Simulation summary

Formula, Symmetry, Case, Method, Remark, Result
MnFe3Se4F4, P3m1, -, rev-vdW-DF2, -, calculated band gap 0.00 eV
MoNi2Si2, #127, -, MACE-MPA-0 (machine-learned potential), -, elastic constant C44 73.28 GPa; Poisson's ratio (Hill average) 0.342; longitudinal speed of sound in a polycrystal 7.212 km/s; transverse speed of sound in a polycrystal 3.532 km/s; elastic Debye temperature 515.3 K
(010) ordered In0.5Al0.5S surface, #46, 13.5 Å slab, r²SCAN, -, electron affinity 3.75 eV
Y3Si4, #63, "neutral Si vacancy (V_Si) (next to 2 Si), 28-atom cell, Si-rich growth conditions", PET-MAD-S 1.6 (machine-learned potential), -, formation energy 1.90 eV
Fe3Ga2, R-3m, "(11-20) surface, 8.1 Å film", PBEsol+DMFT, -, largest lasting moment of a d shell in the paramagnet 2.131 μB; largest instantaneous moment of a d shell 2.524 μB
SiO2, #14, "substitutional Ga impurity at the Si site (Ga_Si) (site 3 of 4), 1 out of 16", PBEsol, -, net spin moment of the cell 1 μB; largest spin moment on one atom 0.172 μB
(100) Mg2ZnN2 surface, #12, 13.9 Å slab, r2SCAN+D3(BJ)-ATM, -, surface energy 1.46 J/m2
LiBaAlF6, P312, "neutral F vacancy, 27-atom cell", TASK, -, calculated widest gap near the Fermi level 5.978 eV; calculated gap between filled and empty levels 3.711 eV
GaIn5P3Sb3, #25, -, TM, -, volume 28.7 Å³/atom
SrCaSSe, R3m, "neutral S-on-Se antisite, 28-atom cell, from the pure elements", PBEsol, -, formation energy -0.28 eV
(11-20) 3R-CaGe2 surface, -, 7.9 Å slab, r²SCAN, -, work function 3.64 eV
(010) CeCoC2 surface, #9, 13.0 Å slab, PBEsol, -, work function 3.12 eV
PNF2, #36, "substitutional Ge impurity at the N site (Ge_N), 1 out of 8", r2SCAN+D3(BJ), -, net spin moment of the cell 1 μB; largest spin moment on one atom 0.341 μB
Ta2W3, -, "slab cut parallel to the (001) plane, slab thickness ca. 8 Å, Miller indices {100} in the underlying cubic lattice, Mo substitution at the outermost W positions", LDA+SOC, -, density of states within about 0.2 eV of the Fermi level 1.403 states/eV per atom
InGaS2, Cm, "sheet, 3 layers", PET-OMat-S+D3(BJ) (machine-learned potential), -, cleavage energy 0.47 J/m2
ordered Sn0.5Si0.5O2, #20, -, MACE-MPA-0 (machine-learned potential), -, formation energy -2.22 eV/atom
(11-20) PtPdSi4 surface, #166, 8.2 Å slab, MS-B86bl, -, work function 4.53 eV
La2Sb, Pnma, "(001) surface, 10.5 Å film", HSE06, doubtful: it includes the strain energy of another functional's geometry, surface energy 0.83 J/m2
V2WSi6, #21, -, r2SCAN+SOC, -, density of states within about 0.2 eV of the Fermi level 0.425 states/eV per atom
Ag4BiSb, #216, "substitutional Ge impurity at the Bi site (Ge_Bi), 1 out of 4", mBEEF, -, density of states within about 0.4 eV of the Fermi level 0.390 states/eV per atom
HfTa2Nb2, -, "(0001) film, about 10 Å thick (on the ordered crystal's own axes), with Ti for the outermost Ta", r²SCAN, doubtful, work function 3.72 eV
(110) Fe4IrAl5 surface, #123, 4.1 Å slab, r²SCAN, -, surface energy 1.47 J/m2
TaSe4, #124, -, r²SCAN, -, density of states within about 0.2 eV of the Fermi level 0.239 states/eV per atom
HfTeSCl2, Cm, -, r²SCAN, -, median energy of the optical transitions 4.631 eV